Calculated properties

According to r²SCAN, the (10$\bar{1}$1) surface plane of Al$_{4}$Cu (R$\bar{3}$m) (7.3 Å thin film) has a work function of 4.3 eV.
At the PBEsol+D3(BJ) level, the (0001) surface plane of Bi$_{3}$SnAu$_{3}$ (R$\bar{3}$) (11.3 Å thin film) (remark: doubtful) shows a density of states within about 0.2 eV of the Fermi level of 0.503 states/eV per atom.
According to GGA-PBEsol, V$_{2}$Cu$_{6}$S$_{4}$TeSe$_{3}$ (Cm) has a volume of 20 Å³/atom.
According to HSE06, a 2D slab of Mo$_{2}$WSe$_{4}$Te$_{2}$ has a calculated widest gap near the Fermi level of 1.750 eV and a calculated gap between filled and empty levels of 1.750 eV.
At the r²SCAN level, Ge$_{4}$S$_{2}$SeTe (R3m) shows a hole mass (harmonic mean over directions) of 0.488 m_e.
According to HSE06, U-site Nb in Pt$_{2}$USi$_{2}$ (Fmmm) (1 in every 6 substituted) (remark: doubtful: the moment doesn't fit the electron count, so bands are partly filled on this k-mesh) has a calculated gap between filled and empty levels of 0.000 eV, a net spin moment of the cell of 1.222 μB and a largest spin moment on one atom of 2.284 μB.
According to HSE06, Co7Al11Ge (P1) (middle pair) has a density of states within about 0.4 eV of the Fermi level of 0.186 states/eV per atom.
At the PET-OMat-S (machine-learned potential) level, Nb$_{2}$ZrCN$_{2}$ (P$\bar{3}$m1) shows a shear modulus (Hill average) of 118.7 GPa, a Young's modulus (Hill average) of 306.7 GPa, an elastic constant C11 of 395.3 GPa, an elastic constant C12 of 139.3 GPa, an elastic constant C13 of 194.9 GPa and an elastic constant C33 of 363.5 GPa.